| Crystal | Case | Functional | Result |
|---|---|---|---|
| first transition state in the aqueous cleavage of the Si-C bond of Si(OH)2F-CH2SiH3 (a cluster model of SiC or SiCO) by HF2⁻ | 3 further explicit waters, etchant at 1 mol/L, associative path; at this point: Si-F forms and H transfer | ωB97M-V/SMD//B3LYP-D4 | WBI(Si–C_leaving) 0.78; intrinsic atomic orbital (IAO) charge on the Si center 1.89 e; IAO atomic charge on the departing C atom -1.14 e; Wiberg index of the developing Si···F bond 0.14 |
| intermediate in the aqueous cleavage of the Si-C bond of Si(OH)3-CH2SiH3 (a cluster model of SiC or SiCO) by HF2⁻ | no further explicit waters, etchant at 1 mol/L, associative path; at this point: adduct | ωB97M-V/SMD//B3LYP-D4 | WBI(Si–C_leaving) 0.72; intrinsic atomic orbital (IAO) charge on the Si center 1.82 e; IAO atomic charge on the departing C atom -1.12 e; Wiberg bond order of the new Si–F bond 0.45 |
| second transition state in the aqueous cleavage of the Si-C bond of SiF3-CH3 (a cluster model of a low-k organosilicate) by water (helped by NH3) | 3 further explicit waters, etchant at 1 mol/L, associative path; at this point: Si-O forms, Si-C breaks and H transfer | ωB97M-V/SMD//B3LYP-D4 | WBI(Si–C_leaving) 0.37; intrinsic atomic orbital (IAO) charge on the Si center 1.93 e; IAO atomic charge on the departing C atom -0.91 e; Wiberg index of the developing Si···O bond 0.39 |
| second transition state in the aqueous cleavage of the Si-C bond of SiF3-CH3 (a cluster model of a low-k organosilicate) by HF2⁻ | no further explicit waters, etchant at 1 mol/L, associative path; at this point: Si-F forms, Si-C breaks and H transfer | ωB97M-V/SMD//B3LYP-D4 | WBI(Si–C_leaving) 0.42; intrinsic atomic orbital (IAO) charge on the Si center 2.01 e; IAO atomic charge on the departing C atom -0.91 e; Wiberg index of the developing Si···F bond 0.17 |
| the second transition state in the aqueous cleavage of the Si-C bond of Si(OH)3-CH3 (a cluster model of a low-k organosilicate) by water | 3 further explicit waters, in pure water, associative path; at this point: Si-C breaks and H transfer | ωB97M-V/SMD//B3LYP-D4 | WBI(Si–C_leaving) 0.42; intrinsic atomic orbital (IAO) charge on the Si center 1.82 e; IAO atomic charge on the departing C atom -0.90 e |
| second transition state in the aqueous cleavage of the Si-C bond of SiF3-CH3 (a cluster model of a low-k organosilicate) by OH⁻ | 3 further explicit waters, etchant at 1 mol/L, associative path; at this point: Si-O forms, Si-C breaks and H transfer | ωB97M-V/SMD//B3LYP-D4 | WBI(Si–C_leaving) 0.35; intrinsic atomic orbital (IAO) charge on the Si center 1.94 e; IAO atomic charge on the departing C atom -0.91 e; Wiberg index of the developing Si···O bond 0.42 |
| first transition state in the aqueous cleavage of the Si-C bond of Si(OSiH3)2(OH)-CH3 (a cluster model of a low-k organosilicate) by OH⁻ | 3 further explicit waters, etchant at 1 mol/L, associative path; at this point: Si-O forms and H transfer | ωB97M-V/SMD//B3LYP-D4 | WBI(Si–C_leaving) 0.79; intrinsic atomic orbital (IAO) charge on the Si center 1.80 e; IAO atomic charge on the departing C atom -0.92 e; Wiberg index of the developing Si···O bond 0.17 |
| the first transition state in the aqueous cleavage of the Si-C bond of Si(OH)3-CH2SiH3 (a cluster model of SiC or SiCO) by acid hydrolysis with H3O⁺ | 4 further explicit waters, etchant at 1 mol/L, direct path with no adduct; at this point: H transfer | ωB97M-V/SMD//B3LYP-D4 | WBI(Si–C_leaving) 0.54; intrinsic atomic orbital (IAO) charge on the Si center 1.92 e; IAO atomic charge on the departing C atom -1.14 e |
| transition state in the aqueous cleavage of the Si-C bond of Si(OSiH3)3-CH3 (a cluster model of a low-k organosilicate) by F⁻ with NH4⁺ | 3 further explicit waters, etchant at 1 mol/L, its parts already together, direct path with no adduct; at this point: Si-F forms, Si-C breaks and H transfer | ωB97M-V/SMD//B3LYP-D4 | WBI(Si–C_leaving) 0.32; intrinsic atomic orbital (IAO) charge on the Si center 1.88 e; IAO atomic charge on the departing C atom -0.89 e; Wiberg index of the developing Si···F bond 0.45 |
| first transition state in the aqueous cleavage of the Si-C bond of SiF3-CH(SiH3)2 (a cluster model of SiC or SiCO) by HF | 3 further explicit waters, etchant at 1 mol/L, associative path; at this point: Si-F forms and H transfer | ωB97M-V/SMD//B3LYP-D4 | WBI(Si–C_leaving) 0.81; intrinsic atomic orbital (IAO) charge on the Si center 1.99 e; IAO atomic charge on the departing C atom -1.32 e; Wiberg index of the developing Si···F bond 0.14 |
| intermediate in the aqueous cleavage of the Si-C bond of Si(OH)3-CH2NH2 (a cluster model of a low-k film, as made or after a plasma) by OH⁻ | 3 further explicit waters, etchant at 1 mol/L, associative path; at this point: adduct | ωB97M-V/SMD//B3LYP-D4 | WBI(Si–C_leaving) 0.59; intrinsic atomic orbital (IAO) charge on the Si center 1.74 e; IAO atomic charge on the departing C atom -0.57 e |
| first transition state in the aqueous cleavage of the Si-C bond of Si(OSiH3)(OH)2-CH3 (a cluster model of a low-k organosilicate) by OH⁻ | 3 further explicit waters, etchant at 1 mol/L, associative path; at this point: Si-O forms and H transfer | ωB97M-V/SMD//B3LYP-D4 | WBI(Si–C_leaving) 0.78; intrinsic atomic orbital (IAO) charge on the Si center 1.79 e; IAO atomic charge on the departing C atom -0.93 e; Wiberg index of the developing Si···O bond 0.21 |
| intermediate in the aqueous oxidation of the Si-C bond of Si(OH)3-CH2SiH3 (a cluster model of SiC or SiCO) by peracetic acid | 3 further explicit waters, etchant at 1 mol/L, multistep oxidation; at this point: adduct | ωB97M-V/SMD//B3LYP-D4 | WBI(Si–C_leaving) 0.75; intrinsic atomic orbital (IAO) charge on the Si center 1.77 e; IAO atomic charge on the departing C atom -1.11 e |
| the intermediate in the aqueous cleavage of the Si-C bond of Si(OH)F2-CH3 (a cluster model of a low-k organosilicate) by acid hydrolysis with H3O⁺ | 3 further explicit waters, etchant at 1 mol/L, associative path; at this point: adduct | ωB97M-V/SMD//B3LYP-D4 | WBI(Si–C_leaving) 0.82; intrinsic atomic orbital (IAO) charge on the Si center 1.92 e; IAO atomic charge on the departing C atom -0.94 e |
| intermediate in the aqueous cleavage of the Si-C bond of Si(CH2SiH3)2F-CH2SiH3 (a cluster model of SiC or SiCO) by acid hydrolysis with H3O⁺ | 3 further explicit waters, etchant at 1 mol/L, direct path with no adduct; at this point: with the bond whole | ωB97M-V/SMD//B3LYP-D4 | WBI(Si–C_leaving) 0.47; intrinsic atomic orbital (IAO) charge on the Si center 1.74 e; IAO atomic charge on the departing C atom -1.01 e |
| second transition state in the aqueous cleavage of the Si-C bond of Si(OH)2F-CH3 (a cluster model of a low-k organosilicate) by OH⁻ | 3 further explicit waters, etchant at 1 mol/L, associative path; at this point: Si-C breaks and 2 H transfers | ωB97M-V/SMD//B3LYP-D4 | WBI(Si–C_leaving) 0.20; intrinsic atomic orbital (IAO) charge on the Si center 1.93 e; IAO atomic charge on the departing C atom -1.05 e |
| first transition state in the aqueous cleavage of the Si-C bond of Si(CH2SiH3)2(OH)-CH2SiH3 (a cluster model of SiC or SiCO) by acid hydrolysis with H3O⁺ | 3 further explicit waters, etchant at 1 mol/L, dissociative path; at this point: H transfer | ωB97M-V/SMD//B3LYP-D4 | WBI(Si–C_leaving) 0.56; intrinsic atomic orbital (IAO) charge on the Si center 1.63 e; IAO atomic charge on the departing C atom -1.10 e |
| the intermediate in the aqueous oxidation of the Si-C bond of Si(OH)3-CH2SiH3 (a cluster model of SiC or SiCO) by H2SO5 | 3 further explicit waters, etchant at 1 mol/L, its parts already together, multistep oxidation; at this point: adduct | ωB97M-V/SMD//B3LYP-D4 | WBI(Si–C_leaving) 0.76; intrinsic atomic orbital (IAO) charge on the Si center 1.78 e; IAO atomic charge on the departing C atom -1.12 e |
| second transition state in the aqueous cleavage of the Si-C bond of Si(OSiH3)3-CH3 (a cluster model of a low-k organosilicate) by OH⁻ | 3 further explicit waters, etchant at 1 mol/L, associative path; at this point: Si-C breaks and H transfer | ωB97M-V/SMD//B3LYP-D4 | WBI(Si–C_leaving) 0.23; intrinsic atomic orbital (IAO) charge on the Si center 1.86 e; IAO atomic charge on the departing C atom -1.02 e |
| first transition state in the aqueous cleavage of the Si-C bond of Si(OH)F2-CH3 (a cluster model of a low-k organosilicate) by acid hydrolysis with H3O⁺ | 3 further explicit waters, etchant at 1 mol/L, associative path; at this point: Si-O forms and H transfer | ωB97M-V/SMD//B3LYP-D4 | WBI(Si–C_leaving) 0.82; intrinsic atomic orbital (IAO) charge on the Si center 1.91 e; IAO atomic charge on the departing C atom -0.94 e; Wiberg index of the developing Si···O bond 0.32 |
| first transition state in the aqueous cleavage of the Si-C bond of Si(OSiH3)3-CH3 (a cluster model of a low-k organosilicate) by water | 3 further explicit waters, in pure water, associative path; at this point: Si-O forms and 2 H transfers | ωB97M-V/SMD//B3LYP-D4 | WBI(Si–C_leaving) 0.77; intrinsic atomic orbital (IAO) charge on the Si center 1.74 e; IAO atomic charge on the departing C atom -0.90 e; Wiberg index of the developing Si···O bond 0.50 |
| second transition state in the aqueous cleavage of the Si-C bond of Si(OSiH3)3-CH3 (a cluster model of a low-k organosilicate) by water (helped by ethylenediamine) | 3 further explicit waters, etchant at 1 mol/L, associative path; at this point: Si-C breaks and H transfer | ωB97M-V/SMD//B3LYP-D4 | WBI(Si–C_leaving) 0.23; intrinsic atomic orbital (IAO) charge on the Si center 1.86 e; IAO atomic charge on the departing C atom -1.01 e |
| second transition state in the aqueous cleavage of the Si-C bond of Si(OH)3-CH2SiH3 (a cluster model of SiC or SiCO) by water | 3 further explicit waters, in pure water, associative path; at this point: Si-C breaks and 2 H transfers | ωB97M-V/SMD//B3LYP-D4 | WBI(Si–C_leaving) 0.17; intrinsic atomic orbital (IAO) charge on the Si center 1.90 e; IAO atomic charge on the departing C atom -1.23 e |
| intermediate in the aqueous cleavage of the Si-C bond of Si(OH)2F-CH2SiH3 (a cluster model of SiC or SiCO) by F⁻ | 3 further explicit waters, etchant at 1 mol/L, associative path; at this point: adduct | ωB97M-V/SMD//B3LYP-D4 | WBI(Si–C_leaving) 0.73; intrinsic atomic orbital (IAO) charge on the Si center 1.86 e; IAO atomic charge on the departing C atom -1.12 e |
| intermediate in the aqueous cleavage of the Si-C bond of SiF3-CH3 (a cluster model of a low-k organosilicate) by HF | 4 further explicit waters, etchant at 1 mol/L, associative path; at this point: adduct | ωB97M-V/SMD//B3LYP-D4 | WBI(Si–C_leaving) 0.79; intrinsic atomic orbital (IAO) charge on the Si center 1.95 e; IAO atomic charge on the departing C atom -0.94 e |
| first transition state in the aqueous cleavage of the Si-C bond of Si(OSiH3)3-CH3 (a cluster model of a low-k organosilicate) by OH⁻ | 3 further explicit waters, etchant at 1 mol/L, associative path; at this point: Si-O forms | ωB97M-V/SMD//B3LYP-D4 | WBI(Si–C_leaving) 0.81; intrinsic atomic orbital (IAO) charge on the Si center 1.79 e; IAO atomic charge on the departing C atom -0.91 e; Wiberg index of the developing Si···O bond 0.17 |
| first transition state in the aqueous cleavage of the Si-C bond of Si(CH2SiH3)F2-CH2SiH3 (a cluster model of SiC or SiCO) by HF | 3 further explicit waters, etchant at 1 mol/L, associative path; at this point: Si-F forms and H transfer | ωB97M-V/SMD//B3LYP-D4 | WBI(Si–C_leaving) 0.82; intrinsic atomic orbital (IAO) charge on the Si center 1.79 e; IAO atomic charge on the departing C atom -1.11 e; Wiberg index of the developing Si···F bond 0.17 |
| second transition state in the aqueous cleavage of the Si-C bond of Si(OH)2F-CH2SiH3 (a cluster model of SiC or SiCO) by OH⁻ | 3 further explicit waters, etchant at 1 mol/L, associative path; at this point: Si-C breaks and H transfer | ωB97M-V/SMD//B3LYP-D4 | WBI(Si–C_leaving) 0.17; intrinsic atomic orbital (IAO) charge on the Si center 1.94 e; IAO atomic charge on the departing C atom -1.22 e |
| second transition state in the aqueous cleavage of the Si-C bond of Si(OH)3-CH2SiH3 (a cluster model of SiC or SiCO) by OH⁻ with N(CH3)4⁺ | 3 further explicit waters, etchant at 1 mol/L, its parts already together, associative path; at this point: Si-C breaks and H transfer | ωB97M-V/SMD//B3LYP-D4 | WBI(Si–C_leaving) 0.17; intrinsic atomic orbital (IAO) charge on the Si center 1.89 e; IAO atomic charge on the departing C atom -1.23 e |
| first transition state in the aqueous cleavage of the Si-C bond of SiF3-CH3 (a cluster model of a low-k organosilicate) by water | 2 further explicit waters, in pure water, associative path; at this point: Si-O forms | ωB97M-V/SMD//B3LYP-D4 | WBI(Si–C_leaving) 0.85; intrinsic atomic orbital (IAO) charge on the Si center 2.00 e; IAO atomic charge on the departing C atom -0.95 e; Wiberg index of the developing Si···O bond 0.07 |
| the intermediate in the aqueous cleavage of the Si-C bond of Si(OH)3-CH(SiH3)2 (a cluster model of SiC or SiCO) by F⁻ | 3 further explicit waters, etchant at 1 mol/L, associative path; at this point: adduct | ωB97M-V/SMD//B3LYP-D4 | WBI(Si–C_leaving) 0.70; intrinsic atomic orbital (IAO) charge on the Si center 1.80 e; IAO atomic charge on the departing C atom -1.29 e; Wiberg bond order of the new Si–F bond 0.39 |
| intermediate in the aqueous cleavage of the Si-C bond of SiF3-CH3 (a cluster model of a low-k organosilicate) by acid hydrolysis with H3O⁺ | 1 further explicit water, etchant at 1 mol/L, associative path; at this point: adduct | ωB97M-V/SMD//B3LYP-D4 | WBI(Si–C_leaving) 0.83; intrinsic atomic orbital (IAO) charge on the Si center 1.95 e; IAO atomic charge on the departing C atom -0.94 e; Wiberg bond order of the new Si–O bond 0.31 |